First-principles data

Ag8La10LiZn (#139) by DFT-PBEsol => density of states within about 0.4 eV of the Fermi level 1.098 states/eV per atom
Cu3AsS3Se (Cm), -0.75% biaxial strain in the (010) plane by DFT-PBEsol => density of states within about 0.2 eV of the Fermi level 0.218 states/eV per atom, energy relative to the unstrained cell 0.953 meV/atom, mean in-plane stress, positive in tension -1.007 GPa
Ge2Mg (#166) by DFT (LDA) => volume 20.5 Å³/atom
Pb3STe2 (Immm), -1.5% biaxial strain in the (010) plane by DFT-HSE06 (remark: doubtful) => mean electron mass 0.16 m_e
Cd2HgMgS4 (#156) by TM => mean electron mass 0.14 m_e
Pb2SnSSe2 (P-3m1) by AM05 => volume 27.6 Å³/atom
GaIn3P2Sb2 (#38) by DFT-HSE06 => computed smallest direct gap 0.311 eV
SiTe (#186) by rev-vdW-DF2 => computed band gap 0.00 eV; vs lab value: SiTe (amorphous): optical gap = 1.24 eV (mobility edge to mobility edge transition, pump-probe reflectivity)
C15 CaPt2 (#227) by r2SCAN+rVV10 => density of states within about 0.2 eV of the Fermi level 0.666 states/eV per atom
Mo2S3 (P21/m), +1.5% uniaxial strain along [010] by LAK => density of states within about 0.2 eV of the Fermi level 0.402 states/eV per atom
Ba3ZrTi2O9 (Pmm2), +3% biaxial strain in the (010) plane by DFT-r2SCAN => mean electron mass 0.89 m_e
GeIrPtSi (#6), -1.5% biaxial strain in the (010) plane by DFT-r2SCAN => density of states within about 0.2 eV of the Fermi level 0.138 states/eV per atom, energy relative to the unstrained cell 7.759 meV/atom, mean in-plane stress, positive in tension -5.464 GPa
Cu2MgSSe3Si (#8) by DFT-r2SCAN => mean distance from the Mg site to its 4 nearest neighbours 2.556 Å
Au2Ga3Zn (#224) by DFT-HSE06 => volume 18.8 Å³/atom
ordered ScTe0.5S0.5 (#160) by PET-OMat-S (machine-learned potential) => lowest optical phonon at the zone centre (negative if imaginary) 138.3 cm⁻¹
Cu7Rh (#225), +2% biaxial strain in the (001) plane by DFT-r2SCAN => density of states within about 0.2 eV of the Fermi level 0.421 states/eV per atom, energy relative to the unstrained cell 3.390 meV/atom, mean in-plane stress, positive in tension 2.225 GPa